Formula & Symmetry & System & Method & Remark & Work function Φ [eV] \\
\hline
MgAu$_{4}$Zn$_{2}$Al(10$\bar{1}$0) surface & R$\bar{3}$m, rhombohedral & 6.5 Å thin film & r2SCAN & - & 4.31 \\
YAu$_{2}$Ga$_{2}$(100) surface & P4/nmm, tetragonal & 4.3 Å thin film & MS1 & doubtful: the cells may differ in a second way, such as a distortion that only some of them made, so their differences needn't come from the stated change & 4.10 \\
SrGaP(010) surface & Pnma, orthorhombic & 9.1 Å thin film & PBEsol & - & 3.33 \\
LaY$_{5}$As$_{6}$(010) surface & C2/m, monoclinic & 12.3 Å thin film & r2SCAN & - & 3.86 \\